{"formula": "tetragonal Mg₃PdZn₂", "sg": "P4/mmm", "xc": "r2SCAN meta-GGA", "abs. cross section per particle volume (small sphere in water, 400–700 nm) [μm²/μm³]": 11, "abs. cross section per particle volume (small sphere in water, 700–1350 nm) [μm²/μm³]": 1.7}